Simulation summary

crystal & case & theory & remark & quadrupole coupling C_Q of ¹⁷O [MHz] & field-gradient asymmetry η \\
\hline
glassy InGaZnO$_4$ & O atom (of a hydroxyl; neighbours Ga at 1.86 Å (which has 4 O), Ga at 1.91 Å (4 O); H at 1.046 Å; 1.05 Å from the defect) at an O vacancy holding two H (charge +2; as one H on metal and a hydroxyl; the missing O was bonded to 1 In, 1 Ga and 1 Zn; nearest metals Zn at 1.9 Å, Ga at 2.0 Å, In at 2.5 Å, Ga at 2.7 Å and Ga at 3.1 Å) & LAK on r2SCAN geometries & such values missed their lab check; a learned potential made the glass & 5.38 & 0.61 \\